First-principles data

According to DFT (r2SCAN), a self-trapped electron in ordered CuIn₀.₅Ga₀.₅O₂ (space group P-3m1, #164) (remark: no self-trapped carrier was found) has a trapping energy of 0.00 eV.

According to hybrid DFT (HSE06), Si on Zr's site next to interstitial F in monoclinic ZrO2 (space group P21/c) (remark: Si_Zr–F_i can rearrange into a lower defect; F_i can rearrange into a lower defect) has a binding energy (positive if they attract) (Si_Zr(0) + F_i(-1) → Si_Zr–F_i(-1)) of 0.90 eV.